First-principles data

formula & space group & theory & result \\
\hline
PtAg6Au5 & C2/m & r²SCAN & formation energy -0.06 eV/atom \\
Sc$_4$GeCSb & Cmcm & r²SCAN & mean Bader charge (Sc) 1.56 e; mean Bader charge (Ge) -2.09 e; mean Bader charge (C) -2.27 e; mean Bader charge (Sb) -1.89 e \\
NdFe4P12 & Im-3 & r²SCAN & shear modulus 129 GPa; Young's modulus 308 GPa; Poisson ratio 0.19; density 5.20 g/cm³; hydrostatic bulk modulus 165 GPa; universal anisotropy index 0.01 \\
Li$_2$Tl$_3$Br$_5$ & Immm & r2SCAN+rVV10 & distance to the next valence band 0.07 eV \\
KTl$_2$CrF$_6$ & Fm-3m & r2SCAN+U & electron effective mass 0.54 m_e \\
K$_2$Be$_2$O$_3$ & P2$_1$/c & r²SCAN & nearest neighbours (Be–O) 1.54 Å; nearest neighbours (K–O) 2.74 Å \\
CsBePO$_4$ & Pnma & r²SCAN & mean Bader charge (Cs) 0.90 e; mean Bader charge (Be) 1.78 e; mean Bader charge (P) 3.91 e; mean Bader charge (O) -1.65 e \\
Y$_2$ScZn & Imm2 & r²SCAN & magnetic moment 0.00 μB/atom \\
Zr$_2$Ni$_4$Al$_3$ & Cmce & r²SCAN & formation energy -0.57 eV/atom \\
AgBi$_2$Se$_3$Cl & P2$_1$/m & r2SCAN+rVV10 & field gradient Vzz (Ag) -1.91 ×10²¹ V/m²; field gradient's asymmetry (Ag) 0.76; field gradient Vzz (Cl) -5.38 ×10²¹ V/m²; field gradient's asymmetry (Cl) 0.47; quadrupole coupling size (Cl) 10.6 MHz; highest NQR line (Cl) 5.50 MHz \\
Mg$_2$TaVO$_6$ & R3 & r2SCAN+U & bulk modulus 189 GPa \\
CuAl2Cr3S8 & R3m & r²SCAN & Curie Weiss temperature 53 K \\